1. Y3Cu4Zn4 (space group Immm): DFT-r2SCAN average Bader volume of Y 16.0 Å^3, average Bader volume of Cu 19.2 Å^3, average Bader volume of Zn 17.4 Å^3
2. C10H12AgAsF6N4 (space group C2/c): r²SCAN+rVV10 average Bader volume of Ag 23.4 Å^3, average Bader volume of C 10.0 Å^3, average Bader volume of As 5.0 Å^3, average Bader volume of N 13.9 Å^3, average Bader volume of H 5.2 Å^3, average Bader volume of F 14.7 Å^3
3. FrLaHgSe3 (space group Cmcm, no. 63): r²SCAN+rVV10 average Bader volume of Fr 42.7 Å^3, average Bader volume of La 21.8 Å^3, average Bader volume of Hg 25.1 Å^3, average Bader volume of Se 37.8 Å^3
4. Y3Pd2In (space group P4/mmm, no. 123): DFT-r2SCAN average Bader volume of Y 16.4 Å^3, average Bader volume of Pd 28.1 Å^3, average Bader volume of In 33.5 Å^3
5. La5Ag5Zn2 (space group C2/m, no. 12): DFT-r2SCAN average Bader volume of La 25.5 Å^3, average Bader volume of Ag 29.5 Å^3, average Bader volume of Zn 21.0 Å^3
6. CeCuSb2 (space group P4/nmm, no. 129): DFT-r2SCAN average Bader volume of Ce 21.7 Å^3, average Bader volume of Cu 15.1 Å^3, average Bader volume of Sb 30.2 Å^3
7. TlCeAlSe4 (space group P2_1/m, no. 11): r²SCAN+rVV10 average Bader volume of Tl 30.7 Å^3, average Bader volume of Ce 19.9 Å^3, average Bader volume of Al 5.7 Å^3, average Bader volume of Se 33.9 Å^3
8. CuAlTeSe (space group I2_12_12_1, no. 24): DFT-r2SCAN average Bader volume of Cu 16.2 Å^3, average Bader volume of Al 7.5 Å^3, average Bader volume of Te 40.4 Å^3, average Bader volume of Se 33.7 Å^3